DFT results

Crystal, Symmetry, System, Theory, Remark, Result
ZrO2, P21/c, "baddeleyite structure, axes a < b < c, β = 99°, in shear on (110) along [00-1], other stresses relaxed", DFT-r2SCAN, -, deformation energy (11.4% strain in shear) 34.9 meV atom⁻¹; deformation energy (11.8% strain in shear) 37.1 meV atom⁻¹; deformation energy (12.2% strain in shear) 39.1 meV atom⁻¹
Ge, Fd-3m, "ordered alloy with As substituting for 1 of 16 Ge atoms, charge-neutral Ge15As cell with F-43m symmetry, under [111] uniaxial tensile stress, remaining stresses zero", DFT-r2SCAN, -, energy relative to the unstrained structure at 15% tensile strain 145.5 meV atom⁻¹; energy relative to the unstrained structure at 17.5% tensile strain 188.4 meV atom⁻¹; energy relative to the unstrained structure at 20% tensile strain 231.7 meV atom⁻¹; energy relative to the unstrained structure at 22.5% tensile strain 270.8 meV atom⁻¹
Si, Fd-3m, "ordered alloy with N on 1 of 16 Si sites, neutral Si15N cell of symmetry R3m, in shear on (111) along [11-2], other stresses relaxed", DFT-r2SCAN, "the cell distorts with no load, and only one orientation of that was followed", deformation energy (1.4% strain in shear) 0.6 meV atom⁻¹; deformation energy (3.5% strain in shear) 3.4 meV atom⁻¹; deformation energy (7% strain in shear) 13.0 meV atom⁻¹; deformation energy (10.5% strain in shear) 28.0 meV atom⁻¹; deformation energy (12.2% strain in shear) 37.2 meV atom⁻¹; deformation energy (14% strain in shear) 47.4 meV atom⁻¹
orthorhombic NiGe, Pnma, "structure type MnP, b < a < c, shear plane (010), shear direction [100], all other σij = 0", DFT-r2SCAN, -, deformation energy (1.4% strain in shear) 1.0 meV atom⁻¹; deformation energy (3.5% strain in shear) 6.0 meV atom⁻¹; deformation energy (7% strain in shear) 23.4 meV atom⁻¹; deformation energy (10.5% strain in shear) 51.1 meV atom⁻¹; deformation energy (14% strain in shear) 87.1 meV atom⁻¹; deformation energy (17.5% strain in shear) 128.4 meV atom⁻¹
hexagonal ZnO, P6_3mc, "hexagonal wurtzite, one-dimensional strain perpendicular to (0001), lateral cell dimensions kept constant", DFT-r2SCAN, -, energy relative to the unstrained structure at 1.2% tensile strain 1.3 meV atom⁻¹; energy relative to the unstrained structure at 3% tensile strain 7.5 meV atom⁻¹; energy relative to the unstrained structure at 6% tensile strain 29.3 meV atom⁻¹; energy relative to the unstrained structure at 9% tensile strain 64.7 meV atom⁻¹; energy relative to the unstrained structure at 12% tensile strain 111.3 meV atom⁻¹; energy relative to the unstrained structure at 13.5% tensile strain 137.3 meV atom⁻¹
TiN, Fm-3m, "ordered alloy with Ir on 1 of 8 Ti sites, neutral Ti7IrN8 cell of symmetry Fm-3m, in tension along [100], other stresses relaxed", DFT-r2SCAN, -, energy relative to the unstrained structure at 1% tensile strain 1.0 meV atom⁻¹; energy relative to the unstrained structure at 1.75% tensile strain 2.8 meV atom⁻¹; energy relative to the unstrained structure at 2.5% tensile strain 4.7 meV atom⁻¹; energy relative to the unstrained structure at 5% tensile strain 13.0 meV atom⁻¹; energy relative to the unstrained structure at 7.5% tensile strain 24.0 meV atom⁻¹; energy relative to the unstrained structure at 10% tensile strain 39.0 meV atom⁻¹
In2O3, Ia-3, "bixbyite-type structure, in shear on (011) along [100], other stresses relaxed", DFT-r2SCAN, -, deformation energy (21% strain in shear) 112.0 meV atom⁻¹; deformation energy (22.8% strain in shear) 129.9 meV atom⁻¹; deformation energy (24.5% strain in shear) 148.6 meV atom⁻¹; deformation energy (28% strain in shear) 185.9 meV atom⁻¹
tetragonal TiO2, I4_1/amd, "anatase, uniaxial-stress tensile loading along [100]", DFT-r2SCAN, -, energy relative to the unstrained structure at 1% tensile strain 0.9 meV atom⁻¹; energy relative to the unstrained structure at 2.5% tensile strain 5.3 meV atom⁻¹
tetragonal NbAl3, I4/mmm, "D0₂₂, uniaxial tension along [101], other stresses relaxed", DFT-r2SCAN, -, energy relative to the unstrained structure at 15% tensile strain 203.4 meV atom⁻¹; energy relative to the unstrained structure at 17.5% tensile strain 256.7 meV atom⁻¹; energy relative to the unstrained structure at 20% tensile strain 309.0 meV atom⁻¹
cubic FeAl, Pm-3m, "tensile axis ∥ [111], all other σij = 0", DFT-r2SCAN, "a lower, probably false magnetic state was set aside; run without spin, though a magnetic state lies lower at the highest stress; past the first instability in r2SCAN", energy relative to the unstrained structure at 17.5% tensile strain 244.8 meV atom⁻¹; energy relative to the unstrained structure at 20% tensile strain 295.6 meV atom⁻¹; energy relative to the unstrained structure at 22.5% tensile strain 346.7 meV atom⁻¹; energy relative to the unstrained structure at 25% tensile strain 398.1 meV atom⁻¹; energy relative to the unstrained structure at 27.5% tensile strain 449.2 meV atom⁻¹; energy relative to the unstrained structure at 30% tensile strain 499.6 meV atom⁻¹
hexagonal InN, P6_3mc, "B4 structure, tensile axis ∥ [10-10], uniaxial stress state", DFT-r2SCAN, -, energy relative to the unstrained structure at 1% tensile strain 0.8 meV atom⁻¹; energy relative to the unstrained structure at 2.5% tensile strain 4.8 meV atom⁻¹; energy relative to the unstrained structure at 5% tensile strain 19.2 meV atom⁻¹; energy relative to the unstrained structure at 7.5% tensile strain 43.0 meV atom⁻¹; energy relative to the unstrained structure at 10% tensile strain 75.5 meV atom⁻¹; energy relative to the unstrained structure at 12.5% tensile strain 115.8 meV atom⁻¹
Cu, Fm-3m, "ordered alloy with Ca substituting for 1 of 16 Cu atoms, neutral Cu15Ca cell with Im-3m symmetry, [110] tension, lateral contraction and shears free to relax", DFT-r2SCAN, -, energy relative to the unstrained structure at 7.5% tensile strain 12.9 meV atom⁻¹; energy relative to the unstrained structure at 10% tensile strain 17.7 meV atom⁻¹
hexagonal WC, P-6m2, "WC-type, equibiaxial tensile strain in the (11-20) plane, relaxed along the plane normal", DFT-r2SCAN, past the first instability in r2SCAN, elastic strain energy per atom under a biaxial strain of 12% 671.1 meV atom⁻¹; elastic strain energy per atom under a biaxial strain of 14% 862.3 meV atom⁻¹; elastic strain energy per atom under a biaxial strain of 16% 1057.3 meV atom⁻¹; elastic strain energy per atom under a biaxial strain of 18% 1233.4 meV atom⁻¹
hexagonal WS2, P6_3/mmc, "2H phase, sheared along [2-1-10] on (0001), remaining stresses zero", r²SCAN+rVV10, -, deformation energy (1.4% strain in shear) 0.2 meV atom⁻¹; deformation energy (3.5% strain in shear) 1.0 meV atom⁻¹; deformation energy (5.2% strain in shear) 2.2 meV atom⁻¹; deformation energy (6.1% strain in shear) 2.8 meV atom⁻¹; deformation energy (7% strain in shear) 3.5 meV atom⁻¹; deformation energy (7.9% strain in shear) 4.2 meV atom⁻¹
Co, P63/mmc, "in shear on (11-22) along [11-2-3], other stresses relaxed", DFT-PBEsol, -, deformation energy (1.4% strain in shear) 0.9 meV atom⁻¹; deformation energy (3.5% strain in shear) 5.5 meV atom⁻¹; deformation energy (7% strain in shear) 21.3 meV atom⁻¹; deformation energy (8.8% strain in shear) 32.3 meV atom⁻¹; deformation energy (10.5% strain in shear) 44.6 meV atom⁻¹; deformation energy (11.2% strain in shear) 50.0 meV atom⁻¹
cubic GaSb, F-43m, "biaxial tension, εxx = εyy, σzz = 0, z ⊥ (100)", DFT-r2SCAN, -, elastic strain energy per atom under a biaxial strain of 0.8% 1.0 meV atom⁻¹; elastic strain energy per atom under a biaxial strain of 2% 6.2 meV atom⁻¹; elastic strain energy per atom under a biaxial strain of 4% 23.8 meV atom⁻¹; elastic strain energy per atom under a biaxial strain of 6% 50.9 meV atom⁻¹; elastic strain energy per atom under a biaxial strain of 8% 85.9 meV atom⁻¹; elastic strain energy per atom under a biaxial strain of 10% 127.2 meV atom⁻¹
GaN, P6_3mc, "ordered alloy with Si substituting for 1 of 8 Ga atoms, WZ structure, P3m1 Ga7SiN8 cell, charge state q = 0, tension ∥ [0001], other σij = 0", DFT-r2SCAN, -, energy relative to the unstrained structure at 1% tensile strain 1.0 meV atom⁻¹; energy relative to the unstrained structure at 2.5% tensile strain 6.4 meV atom⁻¹; energy relative to the unstrained structure at 5% tensile strain 25.3 meV atom⁻¹; energy relative to the unstrained structure at 7.5% tensile strain 54.6 meV atom⁻¹; energy relative to the unstrained structure at 10% tensile strain 91.6 meV atom⁻¹; energy relative to the unstrained structure at 11.9% tensile strain 121.9 meV atom⁻¹
Ru, P6_3/mmc, "ordered alloy with Co substituting for 1 of 16 Ru atoms, charge-neutral Ru15Co cell with P-6m2 symmetry, under [0001] uniaxial tensile stress, remaining stresses zero", DFT-r2SCAN, -, energy relative to the unstrained structure at 1% tensile strain 2.2 meV atom⁻¹; energy relative to the unstrained structure at 2.5% tensile strain 13.6 meV atom⁻¹; energy relative to the unstrained structure at 5% tensile strain 52.0 meV atom⁻¹; energy relative to the unstrained structure at 7.5% tensile strain 110.8 meV atom⁻¹; energy relative to the unstrained structure at 8.8% tensile strain 145.6 meV atom⁻¹; energy relative to the unstrained structure at 9.3% tensile strain 161.5 meV atom⁻¹